compound  space group  case  theory  remark  energy relative to the C2 order [meV/atom]
ordered BeSiP1.5As0.5  No. 6  P1 order with 50% unlike pairs  HSE06  -  82.28
SrYLuF8  No. 12  -  r2SCANh  doubtful: it includes the strain energy of another functional's geometry  -2.242
GaAlBAs2P  No. 1  P1 order with 50% unlike pairs  TM  doubtful: it includes the strain energy of another functional's geometry  -0.604
ordered LiIn0.5Ga0.5SeTe  No. 42  -  PBEsol  -  16.96
SrMoWS6  No. 12  -  r2SCAN  -  2.246
ordered CuGaSe0.5Te1.5  No. 8  -  r2SCANh  doubtful: it includes the strain energy of another functional's geometry  32.60
ordered Mg0.5Cd0.5Te0.25Se0.75  No. 6  -  WC  doubtful: it includes the strain energy of another functional's geometry  0.530
ordered HfTe0.25Se0.75  No. 9  Cc order with 50% unlike pairs  HSE06  doubtful: it includes the strain energy of another functional's geometry  -4.042
ordered MgSnP0.5As1.5  No. 38  -  HSE06  doubtful: it includes the strain energy of another functional's geometry  74.55
MgCd2Te3  No. 21  C222 order with 27% unlike pairs  PBEsol  -  0.057
ordered BeGeP0.5Sb0.5As  No. 1  P1 order with 58% unlike pairs  r2SCAN  -  28.10
ordered LiAlSe0.5S1.5  No. 42  P1 order with 67% unlike pairs  BLYP  doubtful: it includes the strain energy of another functional's geometry  25.55
MgLi2SiS2Se2  Pm  Pm order with 58% unlike pairs  LDA  doubtful: it includes the strain energy of another functional's geometry  2.807
MgCdZnSe2S  No. 1  P1 order with 50% unlike pairs  HSE06  -  -0.082
Ca2FeRu3Si2P2  No. 45  -  mBEEF  doubtful: it includes the strain energy of another functional's geometry  -0.058
Cu4Ag2Al9  C2/m  -  WC  doubtful: it includes the strain energy of another functional's geometry  3.215
ordered Zn0.5Cd0.5S0.5Se0.25Te0.25  No. 39  -  LDA  doubtful: it includes the strain energy of another functional's geometry  7.760
ordered HgSnAs0.5Sb1.5  No. 8  -  MS-PBEl  doubtful: it includes the strain energy of another functional's geometry  23.97
Li2PbSnS2Se2  P2  P2 order with 44% unlike pairs  LDA  doubtful: it includes the strain energy of another functional's geometry  3.094
CoAlCl6  No. 15  -  r2SCAN  doubtful: it includes the strain energy of another functional's geometry  1.486